DFT results

DFT-PBEsol predicts that Li1 Rh1 S2 (P-3m1, No. 164) (+3% shear deformation between [0001] and [1-100]) (remark: without LO-TO splitting) has a highest Γ-point phonon frequency of 341 cm⁻¹.
DFT-PBEsol predicts that Al1 La2 Rh2 Si1 (P4mm, No. 99) has a calculated band gap of 0.00 eV.
DFT-PBEsol gives Ir2CuAl4 (R-3m) (+2.25% shear strain between [1-100] and [11-20]) (remark: without LO-TO splitting) a highest Γ-point phonon frequency of 371 cm⁻¹.
PET-OMat-S (machine-learned potential) gives Ru1 Y2 Zn2 (I4/mmm, No. 139) a lowest optical phonon frequency at Γ (imaginary shown as negative) of 75.64 cm⁻¹.